Simulation summary

According to r2SCAN on r2SCAN+rVV10 geometries, an unsupported 8-cation-layer (101) slab cleaved from ferroelectric o-HfO2 (Pca21) (P ∥ c, 4 H2O(ads) per face, 36 Å² cell) (remark: not checked against measurements) has a total energy of the corresponding bulk phase relative to the bulk m-phase (P21/c) of 61.7 meV per cation.